AgCr₂H₄O₁₀Sc (#2), vanadium substituting for Cr, substituted fraction x = 1/6 by r2SCAN → cell spin magnetic moment 1 μB, largest local spin magnetic moment μ_spin 0.455 μB
In2PAs (Pmm2), neutral P vacancy (site 2 of 3), 32-atom cell by r2SCAN0 (remark: doubtful) → cell spin magnetic moment 0.500 μB, largest local spin magnetic moment μ_spin 0.089 μB
Cl₂H₄O₂Sr (#15), Se substituting for Cl (SeCl), substituted fraction x = 1/8 by rVV10 → cell spin magnetic moment 1 μB, largest local spin magnetic moment μ_spin 0.418 μB
Al₃GaP₄ (#38), neutral missing P atom (VP) (next to 4 Al), 32-atom host supercell by TPSS → cell spin magnetic moment 1 μB, largest local spin magnetic moment μ_spin 0.072 μB